Calculated properties

Q: What does DFT (r2SCAN) give for NiSnF4 (P-1) (start: r²SCAN)?
A: The band gap of the r2SCAN starting point for G0W0 is 2.82 eV.

Task: estimate the DFT (r2SCAN) result for BaCoTeO6 (P312, trigonal) (start: r²SCAN).
Answer: band gap of the r2SCAN starting point for G0W0 0.90 eV

Q: What does DFT (r2SCAN) give for calcite-type vanadium(III) borate (start: r²SCAN)?
A: The band gap of the r2SCAN starting point for G0W0 is 0.40 eV.

Q: What does DFT (r2SCAN) give for CaV3O8 (C2/m, monoclinic) (start: r²SCAN)?
A: The band gap of the r2SCAN starting point for G0W0 is 0.42 eV.

Q: What does DFT (r2SCAN) give for ZnMnTi2O6 (R3, rhombohedral) (start: r²SCAN)?
A: The band gap of the r2SCAN starting point for G0W0 is 1.94 eV.

Task: estimate the DFT (r2SCAN) result for sodium manganese(III) oxide (NaMnO2) (Pmmn, orthorhombic) (start: r²SCAN).
Answer: band gap of the r2SCAN starting point for G0W0 1.72 eV

Q: What does DFT (r2SCAN) give for Sr2Cu3O5 (Cmmm, orthorhombic) (start: r²SCAN)?
A: The band gap of the r2SCAN starting point for G0W0 is 0.53 eV.

Q: What does DFT (r2SCAN) give for perovskite yttrium orthochromite (start: r²SCAN)?
A: The band gap of the r2SCAN starting point for G0W0 is 2.54 eV.